Calculated properties

| Compound | Space group | Method | Result | measured |
|---|---|---|---|---|
| Y6AsTe3S2 | C2/m | r2SCAN+rVV10 | V/N 25.4 A^3/atom | - |
| Ca5Rh | No. 62 | r²SCAN | ρ × λ (worst axis) 31.8 ×10⁻¹⁶ Ω m² | - |
| CsTlTiO3 | No. 63 | r²SCAN | 5p-projected electron count per Cs site in the occupied bands 5.9; Cs 5p-band center vs. VBM (occupied states) -7.89 eV; 6s-projected electron count per Tl site in the occupied bands 1.7; Tl 6s-band center vs. VBM (occupied states) -3.34 eV; 6p-projected electron count per Tl site in the occupied bands 0.8; Tl 6p-band center vs. VBM (occupied states) -2.52 eV | - |
| LiNbO3-type NiTiO3 | - | r2SCAN+U | ΔEf -2.47 eV atom⁻¹ | NiTiO3 (trigonal): formation enthalpy = -1202.1 kJ/mol (298 K) |
| PdPt2AuO6 | No. 65 | HSE06 | calculated smallest direct gap 1.06 eV | - |
| CaCo2GeAs | No. 107 | r²SCAN | magnetic moment 0.00 μB per atom | - |
| C10H10ClNO3 | No. 4 | r2SCAN+rVV10 | ΔEf -0.29 eV atom⁻¹ | - |
| K3PdRh3O8 | No. 166 | HSE06 | calculated smallest direct gap 2.02 eV; calculated electronic band gap Eg with SOC included 1.96 eV | - |